DFT results

## In4Al2AsBi5 in P3m1
HSE06 results
volume: 34.5 Å³ per atom

## Mg6SSe2Te3 in #6
MACE-MPA-0 (machine-learned potential) results
lowest optical phonon at the zone centre (negative if imaginary): 40.39 cm⁻¹

## RaAsH in #160
HSE06 results
calculated band gap: 1.57 eV

## TiAu5 in #189
PET-OMat-S (machine-learned potential) results
elastic constant C44: 28.41 GPa
Poisson's ratio (Hill average): 0.380
longitudinal speed of sound in a polycrystal: 3.389 km/s
transverse speed of sound in a polycrystal: 1.489 km/s
elastic Debye temperature: 192.8 K

## Co2CuSn in P4/mmm
PBEsol results
net moment: 0.31 μB per atom

## RbAgS in P63/mmc
PET-OMat-S+D3(BJ) (machine-learned potential) results
elastic constant C44: 16.13 GPa
Poisson's ratio (Hill average): 0.259
longitudinal speed of sound in a polycrystal: 3.589 km/s
transverse speed of sound in a polycrystal: 2.047 km/s
elastic Debye temperature: 227.3 K

## BiSbAlS4Cl in #8
HSE06+D3(BJ) results
calculated smallest direct gap: 2.171 eV
hole mass (harmonic mean over directions): 0.647 m_e
shear modulus (Hill average): 29.68 GPa
Young's modulus (Hill average): 72.25 GPa
Poisson's ratio (Hill average): 0.217
longitudinal speed of sound in a polycrystal: 3.969 km/s

## BaMgAu2 in R-3m
PBEsol results
energy of formation: -0.64 eV per atom

## LiCd2AlSe4 in #82, external pressure of 2 GPa
r2SCAN+D4 results
calculated smallest direct gap: 2.347 eV

## tristrontium dibismuthide in #164
HSE12s results
calculated band gap: 0.64 eV

## Ta2HfMoP4 in #25
r2SCAN results
volume: 16.0 Å³ per atom

## SiSeO in #24
PET-MAD-S 1.6 (machine-learned potential) results
remark: doubtful: the cell and its end members may not have kept one structure
energy of mixing from SiO2 and SiSe2 in the I-42d structure: 148.3 meV/atom

## V6GeSi in #200
rVV10 results
remark: doubtful: it includes the strain energy of another functional's geometry
energy of formation: -0.33 eV per atom

## Rb2CaClI3 in Immm
r2SCAN results
energy of formation: -2.06 eV per atom

## Ca2CdTe2S in #71
SevenNet-0 (machine-learned potential) results
remark: without LO-TO splitting
top optical phonon: 223 cm⁻¹

## Ba2CuO2Cl in #166
PET-MAD-S 1.6 (machine-learned potential) results
mean lattice thermal conductivity at 300 K: 3.548 W/(m K)
lattice thermal conductivity across the c axis at 300 K: 4.010 W/(m K)
lattice thermal conductivity along the c axis at 300 K: 2.624 W/(m K)
mean lattice thermal conductivity at 300 K with a single isotope of each element: 3.576 W/(m K)

## LaY3Pd4O10 in #6, +2.4% biaxial strain in (001), no Poisson relaxation
PBE0 results
calculated smallest direct gap: 3.580 eV

## Ag3Au3O4 in #166
r2SCAN results
density: 9.819 g/cm³
mean distance to the nearest neighbour: 2.023 Å
lattice constant a: 6.556 Å
lattice constant c: 13.34 Å
mean distance from Au to its 2 nearest neighbours: 2.018 Å
mean distance from Ag to its 2 nearest neighbours: 2.028 Å

## GaSnSb in #164, [1-100] axis strained uniaxially by -3%
OFR2 results
volume: 30.2 Å³ per atom

## B3As2Sb in #156
B3PW91 results
calculated smallest direct gap: 2.741 eV

## GaAl2BP4 in #156, +0.5% equibiaxial strain in (0001)
DD-r2SCANH results
calculated band gap: 1.55 eV

## ScGeS in #129
rev-vdW-DF2 results
volume: 18.3 Å³ per atom

## Mn2ReFeB4 in #6
r2SCAN results
net moment: 0.95 μB per atom

## In3Ga2P3As2 in #44, +1% equibiaxial strain in (001)
MACE-MPA-0+D3(BJ) (machine-learned potential) results
lowest optical phonon at the zone centre (negative if imaginary): 53.13 cm⁻¹